Computed values

An O atom (in HMoO3; bonded to Mo, and to Hf of the surface; one of 2 alike) of the adsorbed product of the step O-MoO2Cl* + H2O → O-MoO2(OH)* + HCl (earlier: MoO2Cl2 binds at O-H and loses Cl as HCl) on monoclinic HfO₂(1̄11) hydroxylated to 2.3 bridged and 2.3 terminal OH groups/nm² (0.76 nm⁻² coverage) was studied in PBEsol ΔSCF on r²SCAN+rVV10 geometries (remark: its lab check passed, but had no case like this; the product may have lower forms), where its O 1s XPS binding energy referred to the vacuum level of the surface before adsorption and calibrated to a single measured peak equals 535.96 eV and its ΔEB(O 1s) relative to the substrate line equals 0.61 eV.

A surface O atom (bonded to Si; accepting an H bond from N, accepting an H bond from O; level with the adsorbate-free surface's top heavy atom) beside reacted Nb(NtBu)(NEt2)3 (turned into C16H41N4Nb (with H2 from the slab, on O)) on low-cristobalite SiO₂ (101) facet terminated by single silanols at 4.9/nm² (0.61 nm⁻² coverage) was studied in PBEsol ΔSCF on r²SCAN+rVV10 geometries (remark: its lab check passed, but had no case like this; other products may be lower), where its O 1s XPS binding energy referred to the vacuum level of the surface before adsorption and calibrated to a single measured peak equals 535.20 eV and its ΔEB(O 1s) relative to the substrate line equals -2.74 eV.

A surface O atom (bonded to 3 Al, and to Hf of the adsorbate; 1.8 Å below the adsorbate-free surface's top heavy atom) beside intact adsorbed HfF4 on amorphous Al₂O₃ surface at a coverage of 7.2 OH per nm² (0.90 nm⁻² coverage) was studied in HSE06 ΔSCF on r²SCAN+rVV10 geometries (remark: its lab check passed, but had no case like this; one small patch, and a learned potential made the glass; the surface is metastable, as it has a lower form; a bond of the surface opens), where its O 1s XPS binding energy referred to the vacuum level of the surface before adsorption and calibrated to a single measured peak equals 536.02 eV and its ΔEB(O 1s) relative to the substrate line equals 0.03 eV.